At the DFT-HSE06 level, a Ga dangling bond (backed by two As and one O) with Mg in place of the Ga near the interface of Al2O3 on cation-terminated In0.5Ga0.5As(001) (in In₀.₅Ga₀.₅As, 0.3 Å from the lower cation-terminated In₀.₅Ga₀.₅As(001)/Al₂O₃ interface (no. 2)) (remark: one site in one model; the defect moves or rebonds away from this site; a hybrid's energy for a metal is a doubtful reference; not checked against measurements) shows a passivation reaction energy (negative if exothermic) exchanging atoms with hcp Mg and α-Ga (Fermi level at mid-gap of In0.5Ga0.5As) of -1.33 eV.